Computed values

| formula | space group | system | method | remark | result |
|---|---|---|---|---|---|
| EuBi₂O₄Cl | #123 | - | DFT (r2SCAN) | - | electronic density of states near the Fermi level (within about 0.4 eV) 0.121 states/eV per atom; spin polarisation in the vicinity of the Fermi level 99.82 %; max. atomic spin moment m_s 5.879 μ_B |
| atokite (Pd₃Sn) | - | chromium substitutional on tin (CrSn), 1 of 8 replaced | DFT (r2SCAN) | doubtful: the moment doesn't fit the electron count, so bands are partly filled on this k-mesh | calculated energy gap between occupied and unoccupied states 0.000 eV |
| V₄C₂Si | #63 | - | SOGGA | - | electronic density of states near the Fermi level (within about 0.4 eV) 0.601 states/eV per atom |
| CaMgNi₃O₈ | #8 | - | DFT-PBEsol | - | mixing enthalpy with respect to C2/m Ca₂Ni₃O₈ and C2/m Mg₂Ni₃O₈ 17.79 meV per atom |
| FeCo₆Ni₂ | #71 | - | DFT-PBEsol | without LO-TO splitting | ω_max(Γ) 289 1/cm |
| CaMg₅Ag₂(100) | #71 | d_slab = 5.4 Å | hybrid DFT (HSE06) | - | work function φ 3.5 eV |
| MgSnGeO3 | Cm | - | DFT (LDA) | - | atomic volume 15 Å^3/atom |
| Pb₄SnS₄Te(112̄0) | #160 | d_slab = 6.3 Å | HSE03 | doubtful: the cells may differ in a second way, such as a distortion that only some of them made, so their differences needn't come from the stated change | calculated smallest direct gap 1.038 eV |
| Fr4NaAg3S4 | C2/m | - | DFT-PBEsol | - | atomic volume 34 Å^3/atom |
| LaCu₂P₂ | #69 | - | DFT (r2SCAN) | - | cell length a 5.508 Å; lattice constant b 5.510 Å; c-axis lattice parameter 11.24 Å; calculated density 6.386 g/cm³; mean NN distance 2.508 Å; average distance d_avg from P to the 4 nearest atoms 2.353 Å |
| AcOH | R-3m | (10-10) surface, 4.8 Å film | DFT-PBEsol | - | ionization energy 3.7 eV |
| Cu₂HgSnS₂Te₂ | #42 | zinc substitutional on mercury (ZnHg), 1 of 4 replaced | DFT (r2SCAN) | - | cell length a 8.297 Å; lattice constant b 8.347 Å; c-axis lattice parameter 11.65 Å; ⟨d⟩ from the doped site to its 4 NNs 2.540 Å; per-atom volume change ΔV/V_0 -1.620 % |